formula & symmetry & system & method & remark & result \\
\hline
reaction Ga(OH2)(g) + e⁻ → Ga⁻(g) + H2O(g) & - & - & CCSD(T)//ωB97X-D3(BJ) & not checked against measurements; an atom's spin-orbit lowering may be too small & thermochemical threshold energy at 0 K -0.10 eV \\
substitutional Cu at a top-layer Sc site of the Sc-terminated ScSi(010) surface & - & axes c < a < b & BEEF-vdW on rescaled rev-vdW-DF2 geometries & the same calculation in rev-vdW-DF2 missed its lab check on pure metals; reference state: run without spin, though it may be magnetic & segregation energy (from the like site 4.8 Å deep, negative if this site is favored) -0.84 eV \\
the aqueous cleavage of the Ge-S bond of Ge(OH)3-SGeH3 (a cluster model of sulfur-passivated germanium) by OH⁻ & - & 3 further explicit waters, etchant at 1 mol/L, associative path & PBE0-D3(BJ)/SMD//B3LYP-D4 & this method missed its lab check; the change with temperature is unreliable & log10 of the Eyring rate per bond in s⁻¹ (80 °C, 1 mol/L of etchant) 5.5 \\
amorphous In-Ga-Zn oxide (In:Ga:Zn = 5:1:3) & - & O atom (neighbours Zn at 2.02 Å (which has 4 O), Zn at 2.04 Å (4 O), In at 2.18 Å (5 O), In at 2.21 Å (6 O)), defect-free, quenched sample 3 & LAK ΔSCF on r2SCAN geometries & not checked against measurements; a learned potential made the glass & core-level O 1s binding-energy shift (relative to its element's mean in the defect-free film) 0.18 eV \\
monoclinic Ga2O3 & - & Au-on-Ga substitution (Au(Ga)), charge 0, on the Ga site with 6 O at 1.94 to 2.07 Å, atom: Au with 6 O at 2.00 to 2.49 Å, part of the defect & r2SCAN ΔSCF & such values missed their lab check, which had only other elements; the frozen core may make Au's shifts too large; less sure, as charge may have moved towards the hole & core-level Au 4f binding-energy shift (relative to Au on Ga's site at charge -2) 2.92 eV; final-state (screening) part of the Au 4f shift (relative to Au on Ga's site at charge -2) -0.30 eV \\
otherwise pristine 2×1-reconstructed silicon (001) surface & - & band of the Si-H stretch of SiH bonded to Ge and two Si (one mode per cell) at the reacting site before the step H* + H* → H2(g) (at the two atoms of one dimer (Si-H and Ge-H)), supercell cross-section 2.4 nm² & rev-vdW-DF2 & not checked against measurements & infrared intensity (per cell, field normal to the surface) 15 km/mol \\
electron-impact ion-pair formation of Te⁺ and O⁻ from gas-phase TeO & - & - & r2SCAN-D4//ωB97X-D3(BJ) & not checked against measurements & thermochemical threshold energy at 0 K 11.50 eV \\
pseudomorphic V/Mo(100) & - & - & PBEsol & the same calculation in r2SCAN+rVV10 missed its lab check on wetting; the program warned about an electronic state & binding energy per atom of the first monolayer against free atoms (positive if bound) 6.42 eV \\
Ir(111) with one fcc-bound O atom per four top-layer Ir atoms (2×2 periodicity) & - & C atom (bonded to H, 2 C and Ir, and to Ir of the surface) of intact adsorbed (1,3-cyclohexadiene)(methylcyclopentadienyl)iridium, at a coverage of 0.98/nm² & r2SCAN on r2SCAN+rVV10 geometries & - & Bader charge of C (ground state) -0.17 e; Bader charge of C (with the core hole, counting its charge) -1.02 e; adsorbate's gain of Bader electrons with the core hole (which overstates the charge transfer) 0.62 \\
MeOH adsorbed on aminated monoclinic HfO2(001), with 3.8 bridging NH2 and 3.8 bridging OH per nm² & - & coverage 0.95 per nm², intact & r2SCAN+rVV10 & the surface is metastable, as it has a lower form & deformation energy of the surface 0.26 eV; deformation energy of the adsorbate 0.03 eV; interaction energy of the deformed adsorbate and surface -1.33 eV; nonlocal dispersion term of the adsorption energy -0.24 eV; zero-point energy change on adsorption 0.08 eV; highest harmonic wavenumber of the adsorbate 3278 cm-1 \\
formation of [In(C3H6NO2)(H2O)4]²⁺ and 2 H2O from [In(H2O)6]³⁺ and C3H6NO2⁻ in aqueous solution & - & ligand, in any protonation state: L-alaninate & LC-ωPBE-D3(BJ)/SMD//B3LYP-D4 with no outer waters & the same calculation in ωB97M-V/SMD missed its lab check; the method's mean absolute error on like measurements is 8.8 log units & log10 of the binding constant at 25 °C 20.4 \\
(10-10) surface of β-Si3N4 covered with NH2 (4.5 nm⁻²) and NH (4.5 nm⁻²) & - & reaction NH2* + aniline → NHPh* + NH3 (surface group's replacement), slab area 1.32 nm² per cell & r2SCAN+rVV10 & - & highest occupied level of the slab (before the step, relative to vacuum) -4.84 eV; lowest unoccupied level of the slab (before the step, relative to vacuum) -0.72 eV; highest occupied level of the slab (after the step, with any gaseous product gone, relative to vacuum) -4.92 eV; lowest unoccupied level of the slab (after the step, with any gaseous product gone, relative to vacuum) -0.91 eV \\
gas-phase dissociative electron attachment e⁻ + SnHMe → SnH⁻ + CH3 & - & - & B2GP-PLYP-D3(BJ)//ωB97X-D3(BJ) & not checked against measurements & thermochemical threshold energy at 0 K 1.18 eV \\
RuO4 on a (2×1)-O overlayer at threefold hollows on Mo(110), θ_O = 1/2 ML & - & molecular adsorption, coverage 0.89 nm⁻² & RPA@PBEsol//r2SCAN+rVV10 & not checked against measurements; partly dissociated, with a bond stretched by over 18%; at best metastable, as a reacted form is lower in r2SCAN+rVV10; a bond of the surface opens & adsorption energy (negative if bound) -6.61 eV \\
SiClCH2CHCH2 adsorbed on Si-terminated CoSi2(111) & - & - & r2SCAN+rVV10//rev-vdW-DF2 & the same calculation in rev-vdW-DF2 missed its lab check & formation energy (against CH4(g), SiH4(g), HCl(g) and H2(g)) 0.89 eV \\
gas-phase dissociation Cu(NH2)(acac)⁻ → Cu(acac) + NH2⁻ & - & acac: acetylacetonato & ωB97M-V//ωB97X-D3(BJ) & not checked against measurements; the double hybrid and the other functionals disagree & dissociation energy at 0 K 3.21 eV \\
RuO2/AlN/RuO2 stack in short circuit ((0001)-oriented wurtzite film, O-terminated (100) electrodes) & - & monodomain film of 8 cation layers, rutile RuO2 electrodes strained to the film lattice & PBEsol with a finer k-mesh on r2SCAN+rVV10 geometries & the same calculation in r2SCAN+rVV10 missed its lab check; an electrode reconstructed; an interface reacted; includes any change in the interface's bonding & change in the electron barrier on polarization switching (pointing away from the electrode minus toward it) 1.32 eV \\
amorphous Ga-Zn oxide (Ga:Zn = 2:1) & - & O atom (bonded to 3 Ga and 1 Zn; to 2 Ga and 1 Zn without the defect; 2.88 Å from the defect) at an O vacancy holding one H (charge +1; as H on metal; the missing O was bonded to 2 Ga and 1 Zn; nearest metals Ga at 1.8 Å, Zn at 2.0 Å, Ga at 2.5 Å, Zn at 3.1 Å and Ga at 3.3 Å) & r2SCAN & not checked against measurements; a learned potential made the glass; without the cell's charged background, about 0.2 eV higher per unit of positive charge; with the core hole its sign may differ & initial-state O 1s binding-energy shift (relative to its element's mean in the defect-free film) 0.22 eV; initial-state O 1s binding-energy shift (relative to the same atom without the defect) -0.10 eV \\
Ru(acac)(CO)2* → Ru(CO)2* + acac* on Ru(0001) & - & acac: acetylacetonate & rev-vdW-DF2 & - & Ru-O distance in the transition state (breaking bond) 2.59 Å; magnitude of the transition state's imaginary frequency (rigid slab) 132 cm-1; net Bader charge on the adsorbate in the transition state -1.02 e; zero-point correction to the forward barrier -0.09 eV \\
InGaZnO4 (amorphous, quench rate = 270 K/ps) & - & O atom (bonded to 2 Ga and 2 Zn; to 2 Ga and 1 Zn without the defect; 2.56 Å from the defect) at an O vacancy holding one H (charge +1; as H on metal; the missing O was bonded to 1 In and 2 Ga; nearest metals Ga at 1.8 Å, Ga at 2.0 Å, In at 2.5 Å, In at 3.2 Å and Zn at 3.2 Å) & r2SCAN & such values missed their lab check; a learned potential made the glass; includes a lasting rearrangement of the glass & quadrupole coupling C_Q of ¹⁷O 4.00 MHz; field-gradient asymmetry η 0.44 \\
splitting of chemisorbed CH3CH into adsorbed CH2CH and a hydrogen adatom on Si-terminated NbSi2(10-12) & - & - & rev-vdW-DF2 & this method missed its lab check & activation barrier from the adsorbed reactant 0.59 eV \\
gas-phase reaction CoCp(cod) + NH3 → Co(NH2)(cod) + CpH & - & cod: 1,5-cyclooctadiene & PBE0-D3(BJ) & not checked against measurements; the products need a change of spin; the barrier from the reactants' complex may be much higher & activation enthalpy at 298 K (one step, from separated reactants) 195.9 kJ/mol; activation entropy at 298 K and 1 bar (one step, from separated reactants) -144 J/(mol K) \\
rhombohedral BaTiO3 & - & Hf-on-Ti substitution (Hf(Ti)) & r2SCAN & this charge state isn't settled & distance from the Hf atom to its nearest neighbour, O (charge +1) 2.04 Å; displacement of the Hf atom from the lattice site (charge +1) 0.11 Å \\
hydrogenated amorphous carbon with 36 atomic percent hydrogen (simulated as C96H54) & - & one Xe atom, at the bottleneck of one cell, 24-membered C ring, centered 1.79 Å from the nearest atom of the unperturbed glass, shortest contact Xe–H 2.27 Å & rev-vdW-DF2 on r2SCAN+rVV10 geometries & not checked against measurements; the glass is a bond-switching model & barrier to permeation (highest point of the easiest path through the glass, relative to the free gas) 3.40 eV; barrier to diffusion (highest point of the easiest path through the glass, relative to the lowest site) 3.57 eV \\
amorphous In-Ga-Zn oxide (In:Ga:Zn = 3:1:2) & - & O atom (bonded to 2 In and 2 Ga; 3.55 Å from the defect) at an O vacancy (charge +2; the missing O was bonded to 1 In, 1 Ga and 2 Zn; nearest metals Zn at 2.6 Å, Zn at 2.9 Å, Ga at 3.1 Å, In at 3.1 Å and In at 3.4 Å) & LAK on r2SCAN geometries & such values missed their lab check; a learned potential made the glass; includes a lasting rearrangement of the glass & quadrupole coupling C_Q of ¹⁷O 3.25 MHz \\
gaseous GeH3⁺ & - & singlet, cation of: germyl radical & ωB97X-D3(BJ) & - & harmonic wavenumber (mode 1 of 6 in ascending order) 812 cm-1; harmonic wavenumber (mode 2 of 6 in ascending order) 869 cm-1; harmonic wavenumber (mode 3 of 6 in ascending order) 870 cm-1; harmonic wavenumber (mode 4 of 6 in ascending order) 2253 cm-1; harmonic wavenumber (mode 5 of 6 in ascending order) 2305 cm-1; harmonic wavenumber (mode 6 of 6 in ascending order) 2305 cm-1 \\
gas-phase reaction [ZnClBr]2 → 2 ZnClBr & - & - & a collision-limit estimate on PBE0-D3(BJ) & not checked against measurements & log10 of an upper bound on the high-pressure rate constant in s⁻¹ (200 °C) 7.3; log10 of an upper bound on the high-pressure rate constant in s⁻¹ (300 °C) 9.1; log10 of an upper bound on the high-pressure rate constant in s⁻¹ (400 °C) 10.3 \\
initially bare Ag(100), after adsorbing 18.1 Cl per nm² & - & removal of one surface atom as Ag(g), 1.33 nm² cell & RPBE//r2SCAN+rVV10 & not checked against measurements; a rebuilt layer, which a real surface needn't reach; an upper bound & removal energy (at the easiest site found, with any ligands taken from the surface) 2.55 eV \\
IrBi2 & P2_1/c & structure optimized with r2SCAN, axes chosen so that c > a > b & HSE06 & without dispersion, so weakly bound layers or chains may lie too far apart; its Fermi surface is small, so slight doping could change this greatly & product ρλ of resistivity and mean free path (constant mean free path, from the conductivity's mean over directions) 298 ×10⁻¹⁶ Ω m² \\
amorphous oxide with a metal composition of In:Ga:Zn = 2:1:1 & - & O atom (bonded to 2 In and 1 Zn; 3.46 Å from the defect) at an O vacancy holding one H (charge -1; as H on metal; the missing O was bonded to 2 In and 1 Ga; nearest metals Ga at 1.5 Å, In at 1.7 Å, In at 2.3 Å, Ga at 3.8 Å and In at 3.9 Å) & r2SCAN & such values missed their lab check; a learned potential made the glass; metals trap two of the electrons, and in HSE06 such forms are almost never as stable as charge +1; the sign means little, as η is near 1 & quadrupole coupling C_Q of ¹⁷O -3.86 MHz; field-gradient asymmetry η 0.92 \\
NbCl4 & C2/m & - & rev-vdW-DF2 & - & highest phonon frequency, without LO-TO splitting 412 cm-1; zero-point energy 0.036 eV/atom; vibrational entropy at 298 K per mole of formula units 161.9 J/(mol K) \\
the gas-phase dissociative electron attachment e⁻ + ZrBr2 → ZrBr + Br⁻ & - & - & ωB97M-V//ωB97X-D3(BJ) & not checked against measurements; a ground state's spin is unsure & thermochemical threshold energy at 0 K 1.38 eV \\